Tl2GeTe3 (space group Pnma) by r2SCAN+rVV10 -> crystallographic density D_x 7.39 g/cm^3, energy above the lowest-energy combination of other phases -13 meV per atom, atomization energy per atom 2.96 eV per atom [lab value: Tl2GeTe3 (orthorhombic): density = 7.61 g/cm³ (single crystal, calculated from lattice parameters, X-ray)]
Rb2GdGaSi4O12 (space group C2/c) by r2SCAN -> crystallographic density D_x 3.78 g/cm^3, energy above the lowest-energy combination of other phases -21 meV per atom, atomization energy per atom 6.00 eV per atom